Simulation summary

| crystal | symmetry | case | method | remark | v_F (Fermi-surface average) [×10⁵ m/s] |
|---|---|---|---|---|---|
| hexagonal MgAuGa | P-62m, No. 189 | r2SCAN lattice parameters and atomic positions | r2SCAN meta-GGA | - | 10.1 |
| orthorhombic Rh2Ge | Pnma, No. 62 | after r2SCAN structural relaxation, unit cell with b < a < c | LAK | - | 2.67 |
| NiAs-type IrSn | - | r2SCAN lattice parameters and atomic positions | HSE06 hybrid DFT | - | 10.9 |
| orthorhombic Cu7Cd4As | Pnnm, No. 58 | r2SCAN-relaxed structure, c < a < b | DFT (PBEsol) | - | 6.23 |
| NiAs-type PtSb | P63/mmc | r2SCAN structure | r2SCAN meta-GGA | - | 9.36 |
| orthorhombic Lu3Ru | Pnma, No. 62 | r2SCAN-relaxed structure, c < a < b | DFT (PBEsol) | - | 2.65 |
| tetragonal Ta2CrB2 | P4/mbm, No. 127 | r2SCAN lattice parameters and atomic positions | DFT (PBEsol) | - | 3.60 |
| PtPb4 | P4/nbm | r2SCAN structure | DFT (PBEsol) | - | 7.29 |
| cubic PdBe5 | F-43m, No. 216 | r2SCAN lattice parameters and atomic positions | LAK | - | 5.42 |
| orthorhombic LuPtAl | Pnma, No. 62 | after r2SCAN structural relaxation, unit cell with b < a < c | DFT (PBEsol) | - | 5.42 |
| orthorhombic Nb4B3C2 | Cmcm, No. 63 | r2SCAN-relaxed structure, c < a < b | HSE06 hybrid DFT | - | 6.72 |
| tetragonal SrSnP | P4/nmm, No. 129 | r2SCAN lattice parameters and atomic positions | LAK | without dispersion, so weakly bound layers or chains may lie too far apart | 9.27 |
| tetragonal Ca5Au3 | I4/mcm, No. 140 | r2SCAN lattice parameters and atomic positions | DFT (PBEsol) | - | 4.15 |
| orthorhombic Li7Sn2 | Cmmm, No. 65 | r2SCAN-relaxed structure, c < a < b | r2SCAN meta-GGA | - | 6.17 |
| CaZn2 | Imma | r2SCAN structure, axes a < b < c | LAK | - | 6.97 |
| Zr4Al3 | P6/mmm | r2SCAN structure | HSE06 hybrid DFT | - | 6.61 |